## ordered Hf<sub>0.5</sub>Ti<sub>0.5</sub>Te<sub>1.5</sub>Se<sub>0.5</sub> (P1, triclinic)
LDA results
average DOS within approximately ±0.4 eV of the Fermi level: 0.422 states/eV per atom

## Ba3Sc2TaO9 (P-3m1), neutral Ba vacancy (site 2 of 2), 30-atom cell
HSE03 results
average DOS within approximately ±0.4 eV of the Fermi level: 0.591 states/eV per atom

## Ta<sub>11</sub>Nb (C2/m, monoclinic), neutral Ta-site vacancy (site 3 of 5), supercell size: 36 atoms
mBEEF results
average DOS within approximately ±0.4 eV of the Fermi level: 1.284 states/eV per atom

## Hf2Nb2Ti3C7 (R-3m), Zr substituting for Hf, 25% Zr
PBEsol results
average DOS within approximately ±0.4 eV of the Fermi level: 0.227 states/eV per atom

## Hf2NiAl3 (P63/mmc), neutral Al-on-Ni antisite, 36-atom cell
HSE06 results
average DOS within approximately ±0.4 eV of the Fermi level: 0.564 states/eV per atom

## Pd<sub>3</sub>Au<sub>8</sub> (C2/m, monoclinic), Ag substituting for Au (site 3 of 4), 1-in-24 replacement
HSE06 results
average DOS within approximately ±0.4 eV of the Fermi level: 0.226 states/eV per atom

## Y<sub>6</sub>In<sub>2</sub>O (Fm-3m, cubic)
MN15-L results
average DOS within approximately ±0.4 eV of the Fermi level: 0.871 states/eV per atom

## V7Ru5 (Cmmm)
HSE06 results
average DOS within approximately ±0.4 eV of the Fermi level: 0.768 states/eV per atom

## ordered TiFe<sub>2</sub>Al<sub>0.5</sub>Ga<sub>0.5</sub> (Pmma, orthorhombic)
LDA results
average DOS within approximately ±0.4 eV of the Fermi level: 1.075 states/eV per atom
degree of spin polarisation around E<sub>F</sub>: -23.22 %
maximum spin magnetic moment on a single atom: 0.529 μB

## Hf<sub>2</sub>NiAsP (P6<sub>3</sub>/mmc, hexagonal), Pt substituting for Ni, 1-in-6 replacement
r²SCAN results
average DOS within approximately ±0.4 eV of the Fermi level: 0.233 states/eV per atom

## Sr<sub>2</sub>CaCu<sub>3</sub>O<sub>6</sub> (C2/m, monoclinic)
PBEsol results
average DOS within approximately ±0.4 eV of the Fermi level: 0.202 states/eV per atom
isotropic shear modulus μ (Hill approximation): 70.92 GPa
Hill-averaged Young's modulus: 179.1 GPa
highest phonon frequency at q = 0 for the cell used in the calculation: 543.3 cm^-1
ΔE<sub>mix</sub> vs. P4/mmm SrCuO<sub>2</sub> and P4/mmm CaCuO<sub>2</sub>: 7.913 meV atom⁻¹
Poisson's ratio ν<sub>H</sub> in the Hill approximation: 0.262

## D019 MoIr<sub>3</sub>, Pt substituting for Ir, 1-in-18 replacement
LDA results
average DOS within approximately ±0.4 eV of the Fermi level: 0.678 states/eV per atom

## TaVW<sub>4</sub> (P4/mmm, tetragonal), neutral W-site vacancy (next to 4 Ta, 1 V and 9 W), supercell size: 24 atoms
LAK results
average DOS within approximately ±0.4 eV of the Fermi level: 0.610 states/eV per atom

## Ca<sub>2</sub>Ir<sub>3</sub>ZnGa<sub>4</sub> (P-4m2, tetragonal), Cd substituting for Ga (site 2 of 3), 1-in-16 replacement
vdW-DF results
average DOS within approximately ±0.4 eV of the Fermi level: 0.453 states/eV per atom

## Ba3MgLa3Se8 (R-3m), neutral Mg-on-Se antisite (5-fold site), 30-atom cell
PBEsol results
average DOS within approximately ±0.4 eV of the Fermi level: 0.351 states/eV per atom

## BaMgAu (P-6m2), La substituting for Ba, 1 in 8
HSE06 results
average DOS within approximately ±0.4 eV of the Fermi level: 0.672 states/eV per atom